[DFT-r2SCAN] amorphous In-Ga-Zn oxide (In:Ga:Zn = 2:3:1), O atom (bonded to 1 In and 2 Ga; 3.11 Å from the defect) at interstitial H (charge +1; as a hydroxyl; nearest metals Ga at 2.6 Å, In at 2.6 Å, Ga at 2.7 Å, In at 2.8 Å and In at 3.0 Å) (remark: not checked against measurements; a learned potential made the glass; without the cell's charged background, about 0.2 eV higher per unit of positive charge; with the core hole its sign may differ): initial-state O 1s binding energy relative to the average for oxygen in the defect-free film = -0.04 eV, initial-state O 1s core-level binding energy shift relative to the same atom in the defect-free structure = -0.11 eV
[DFT-r2SCAN] amorphous Ga-Zn oxide (Ga:Zn = 1:5), O atom (bonded to 4 Zn; 3.10 Å from the defect) at an O vacancy holding one H (charge -1; as H on metal; the missing O was bonded to 2 Ga and 1 Zn; nearest metals Ga at 1.7 Å, Zn at 1.8 Å, Ga at 2.5 Å, Zn at 3.1 Å and Zn at 3.3 Å) (remark: not checked against measurements; a learned potential made the glass; metals trap two of the electrons, and in HSE06 such forms are almost never as stable as charge +1; without the cell's charged background, about 0.2 eV higher per unit of positive charge; with the core hole its sign may differ): initial-state O 1s binding energy relative to the average for oxygen in the defect-free film = -0.20 eV, initial-state O 1s core-level binding energy shift relative to the same atom in the defect-free structure = -0.30 eV
[DFT-r2SCAN] amorphous Ga-Zn oxide (Ga:Zn = 5:1), O atom (bonded to 2 Ga and 1 Zn; to 3 Ga and 1 Zn without the defect; 2.08 Å from the defect) at an O vacancy holding two H (charge +2; as one H on metal and a hydroxyl; the missing O was bonded to 3 Ga; nearest metals Ga at 1.8 Å, Ga at 1.9 Å, Ga at 2.2 Å, Ga at 3.4 Å and Ga at 3.7 Å) (remark: not checked against measurements; a learned potential made the glass; without the cell's charged background, about 0.2 eV higher per unit of positive charge; with the core hole its sign may differ): initial-state O 1s binding energy relative to the average for oxygen in the defect-free film = 0.33 eV, initial-state O 1s core-level binding energy shift relative to the same atom in the defect-free structure = 0.43 eV
[DFT-r2SCAN] amorphous In-Ga-O with In:Ga = 3:1, O atom (bonded to 2 In and 1 Ga; 3.63 Å from the defect) at interstitial H (charge +1; as a hydroxyl; nearest metals In at 2.5 Å, In at 2.7 Å, In at 2.7 Å, In at 2.9 Å and In at 3.0 Å) (remark: not checked against measurements; a learned potential made the glass; includes a lasting rearrangement of the glass; without the cell's charged background, about 0.2 eV higher per unit of positive charge; with the core hole its sign may differ): initial-state O 1s binding energy relative to the average for oxygen in the defect-free film = 0.42 eV, initial-state O 1s core-level binding energy shift relative to the same atom in the defect-free structure = -0.04 eV
[DFT-r2SCAN] amorphous In-Ga-Zn oxide (In:Ga:Zn = 2:1:2), O atom (bonded to 3 In and 1 Ga; 2.56 Å from the defect) at an O vacancy holding one H (charge +1; as H on metal; the missing O was bonded to 3 In and 1 Ga; nearest metals Ga at 1.9 Å, In at 2.2 Å, In at 2.4 Å, In at 2.5 Å and Ga at 3.4 Å) (remark: not checked against measurements; a learned potential made the glass; without the cell's charged background, about 0.2 eV higher per unit of positive charge; with the core hole its sign may differ): initial-state O 1s binding energy relative to the average for oxygen in the defect-free film = 0.19 eV, initial-state O 1s core-level binding energy shift relative to the same atom in the defect-free structure = 0.20 eV
[DFT-r2SCAN] amorphous InGaZnO₄ quenched at 3 K/ps, O atom (bonded to 1 In and 2 Ga; 2.68 Å from the defect) at interstitial H (charge -1; as H on metal; nearest metals In at 1.8 Å, Ga at 1.9 Å, Ga at 2.5 Å, Ga at 2.8 Å and In at 3.8 Å) (remark: not checked against measurements; a learned potential made the glass; usually not the lowest form at this charge; includes a lasting rearrangement of the glass; without the cell's charged background, about 0.2 eV higher per unit of positive charge; with the core hole its sign may differ): initial-state O 1s binding energy relative to the average for oxygen in the defect-free film = 0.28 eV, initial-state O 1s core-level binding energy shift relative to the same atom in the defect-free structure = -0.30 eV
[DFT-r2SCAN] amorphous In-Ga-O with In:Ga = 1:2, O atom (bonded to 3 Ga; 2.92 Å from the defect) (the lower in shift of 2 such) at an O vacancy holding two H (charge +2; as one H on metal and a hydroxyl; the missing O was bonded to 1 In and 2 Ga; nearest metals Ga at 1.8 Å, In at 2.1 Å, Ga at 2.2 Å, In at 3.3 Å and Ga at 3.6 Å) (remark: not checked against measurements; a learned potential made the glass; the structure isn't a minimum in HSE06; without the cell's charged background, about 0.2 eV higher per unit of positive charge; with the core hole its sign may differ): initial-state O 1s binding energy relative to the average for oxygen in the defect-free film = 0.42 eV, initial-state O 1s core-level binding energy shift relative to the same atom in the defect-free structure = 0.15 eV
[DFT-r2SCAN] a-In–Ga–Zn–O with cation ratio In:Ga:Zn = 1:4:1, O atom (bonded to 4 Ga; 3.62 Å from the defect) at an O vacancy (charge 0; the missing O was bonded to 3 Ga; nearest metals Ga at 1.6 Å, Ga at 1.7 Å, Ga at 2.4 Å, Ga at 2.8 Å and Ga at 3.2 Å) (remark: not checked against measurements; a learned potential made the glass; with the core hole its sign may differ): initial-state O 1s binding energy relative to the average for oxygen in the defect-free film = -0.31 eV, initial-state O 1s core-level binding energy shift relative to the same atom in the defect-free structure = 0.03 eV
[DFT-r2SCAN] a-In–Ga–Zn–O with cation ratio In:Ga:Zn = 1:3:2, O atom (bonded to 2 Ga and 1 Zn; 2.86 Å from the defect) at an O vacancy holding two H (charge +2; as one H on metal and a hydroxyl; the missing O was bonded to 1 Ga and 3 Zn; nearest metals Ga at 1.7 Å, Zn at 2.1 Å, Zn at 2.2 Å, Zn at 2.7 Å and Ga at 3.0 Å) (remark: not checked against measurements; a learned potential made the glass; includes a lasting rearrangement of the glass; without the cell's charged background, about 0.2 eV higher per unit of positive charge; with the core hole its sign may differ): initial-state O 1s binding energy relative to the average for oxygen in the defect-free film = 0.61 eV, initial-state O 1s core-level binding energy shift relative to the same atom in the defect-free structure = 0.52 eV
[DFT-r2SCAN] a-In–Ga–Zn–O with cation ratio In:Ga:Zn = 1:3:6, O atom (bonded to 3 Ga; 3.78 Å from the defect) at interstitial H (charge -1; as a hydroxyl; nearest metals Zn at 2.5 Å, Zn at 2.5 Å, Zn at 2.6 Å, Zn at 2.8 Å and Zn at 3.0 Å) (remark: not checked against measurements; a learned potential made the glass; it may ionize in a larger cell; metals trap two of the electrons, and in HSE06 such forms are almost never as stable as charge +1; without the cell's charged background, about 0.2 eV higher per unit of positive charge; with the core hole its sign may differ): initial-state O 1s binding energy relative to the average for oxygen in the defect-free film = 0.50 eV, initial-state O 1s core-level binding energy shift relative to the same atom in the defect-free structure = -0.13 eV
[DFT-r2SCAN] a-In–Ga–Zn–O with cation ratio In:Ga:Zn = 10:1:1, O atom (bonded to 3 In; 2.53 Å from the defect) at interstitial H (charge -1; as H on metal; nearest metals In at 1.9 Å, In at 2.2 Å, In at 2.5 Å, In at 3.4 Å and In at 3.6 Å) (remark: not checked against measurements; a learned potential made the glass; usually not the lowest form at this charge; includes a lasting rearrangement of the glass; without the cell's charged background, about 0.2 eV higher per unit of positive charge; with the core hole its sign may differ): initial-state O 1s binding energy relative to the average for oxygen in the defect-free film = -0.21 eV, initial-state O 1s core-level binding energy shift relative to the same atom in the defect-free structure = 0.17 eV
[DFT-r2SCAN] a-In–Ga–Zn–O with cation ratio In:Ga:Zn = 2:2:1, O atom (bonded to 1 In, 1 Ga and 1 Zn; 3.02 Å from the defect) at interstitial H (charge +1; as a hydroxyl; nearest metals Ga at 2.5 Å, In at 2.7 Å, Ga at 2.8 Å, Zn at 2.8 Å and In at 2.9 Å) (remark: not checked against measurements; a learned potential made the glass; without the cell's charged background, about 0.2 eV higher per unit of positive charge; with the core hole its sign may differ): initial-state O 1s binding energy relative to the average for oxygen in the defect-free film = -0.29 eV, initial-state O 1s core-level binding energy shift relative to the same atom in the defect-free structure = 0.05 eV
[DFT-r2SCAN] a-In–Ga–Zn–O with cation ratio In:Ga:Zn = 1:1:2, O atom (bonded to 2 In and 2 Zn; 3.35 Å from the defect) at interstitial H (charge -1; as H on metal; nearest metals Ga at 1.7 Å, In at 1.9 Å, Zn at 2.7 Å, In at 3.1 Å and Zn at 3.2 Å) (remark: not checked against measurements; a learned potential made the glass; usually not the lowest form at this charge; without the cell's charged background, about 0.2 eV higher per unit of positive charge; with the core hole its sign may differ): initial-state O 1s binding energy relative to the average for oxygen in the defect-free film = 0.01 eV, initial-state O 1s core-level binding energy shift relative to the same atom in the defect-free structure = 0.19 eV
[DFT-r2SCAN] a-In–Ga–Zn–O with cation ratio In:Ga:Zn = 1:1:4, O atom (bonded to 1 Ga and 3 Zn; 3.60 Å from the defect) at interstitial H (charge -1; as a hydroxyl; nearest metals Zn at 2.3 Å, In at 2.6 Å, Ga at 2.7 Å, In at 2.8 Å and Ga at 2.8 Å) (remark: not checked against measurements; a learned potential made the glass; it may ionize in a larger cell; metals trap two of the electrons, and in HSE06 such forms are almost never as stable as charge +1; without the cell's charged background, about 0.2 eV higher per unit of positive charge; with the core hole its sign may differ): initial-state O 1s binding energy relative to the average for oxygen in the defect-free film = 0.23 eV, initial-state O 1s core-level binding energy shift relative to the same atom in the defect-free structure = 0.05 eV
[DFT-r2SCAN] a-In–Ga–Zn–O with cation ratio In:Ga:Zn = 4:2:3, O atom (bonded to 2 In and 1 Ga; 3.00 Å from the defect) at interstitial H (charge +1; as a hydroxyl; nearest metals In at 2.7 Å, Ga at 2.7 Å, In at 2.8 Å, In at 2.8 Å and Ga at 3.2 Å) (remark: not checked against measurements; a learned potential made the glass; without the cell's charged background, about 0.2 eV higher per unit of positive charge; with the core hole its sign may differ): initial-state O 1s binding energy relative to the average for oxygen in the defect-free film = 0.19 eV, initial-state O 1s core-level binding energy shift relative to the same atom in the defect-free structure = 0.04 eV
[DFT-r2SCAN] a-In–Ga–Zn–O with cation ratio In:Ga:Zn = 5:1:6, O atom (bonded to 1 In and 3 Zn; 3.50 Å from the defect) at an O vacancy (charge 0; the missing O was bonded to 1 In and 3 Zn; nearest metals In at 1.5 Å, Zn at 1.8 Å, Zn at 1.9 Å, Zn at 2.6 Å and Zn at 3.0 Å) (remark: not checked against measurements; a learned potential made the glass; with the core hole its sign may differ): initial-state O 1s binding energy relative to the average for oxygen in the defect-free film = -0.08 eV, initial-state O 1s core-level binding energy shift relative to the same atom in the defect-free structure = 0.06 eV